With DFT (r2SCAN), we obtain for an unsaturated bond on a Si atom bonded to three other Si atoms, close to the interface of HfO2 on Si(001) (0.7 Å into the Si from interface 2, the lower (001) face of Si against HfO2, total charge 0, reaction: Si• + H2 → Si-H + H) (remark: one path at one site in one model; the released atom ends up bonded, not free; only H's modes are counted; the same calculation in HSE06 missed its lab check) a zero-point vibrational energy (ZPVE) correction to the forward barrier height, with H of -0.094 eV, a zero-point energy correction to the forward activation energy, with deuterium of -0.067 eV, a zero-point vibrational energy correction to the reverse activation barrier, ordinary hydrogen (¹H) of -0.124 eV, a ZPVE correction to the reverse reaction barrier with D of -0.088 eV, a ΔZPE of reaction for H of 0.030 eV and a zero-point vibrational energy (ZPVE) correction to the energy of reaction, deuterium case of 0.021 eV.
Calculations on pyridine adsorbed on bare Si0.5Ge0.5(100), with buckled dimers (p(2×2)) (non-dissociative adsorption, θ = 0.82 nm⁻²) with HSE06-D3//r²SCAN+rVV10 (remark: the same calculation in r2SCAN+rVV10 missed its lab check; one random arrangement of the alloy) yield a binding energy to the surface (negative if bound) of -1.98 eV.
Calculations on a Hf atom (bonded to 4 N, and to 2 O of the surface) of intact adsorbed Hf(NMe2)4 on Mo(110), with half a layer of O in threefold hollows (2×1) (coverage 0.89 per nm²) with RPBE ΔSCF on r²SCAN+rVV10 geometries (remark: not checked against measurements; partly dissociated, with a bond stretched by over 18%; at best metastable, as a reacted form is lower; less sure for a transition metal in a compound) yield a core-level Hf 4f7/2 binding-energy shift (relative to Hf bonded to 4 N in gaseous Hf(NMe2)4, after adding the adsorbate-free surface's work function) of 0.65 eV.
With LAK on r²SCAN geometries, we obtain for an In atom (bonded to 5 O; 2.62 Å from the defect) at interstitial H (charge -1; as a hydroxyl; nearest metals In at 2.6 Å, In at 2.6 Å, In at 2.8 Å, In at 2.9 Å and In at 3.0 Å) in a-In–Ga–Zn–O with cation ratio In:Ga:Zn = 10:1:1 (remark: such values missed their lab check, which had only other elements; a learned potential made the glass; it may ionize in a larger cell; metals trap two of the electrons, and in HSE06 such forms are almost never as stable as charge +1; includes a lasting rearrangement of the glass) a ¹¹⁵In NQCC (C_Q) of 258 MHz.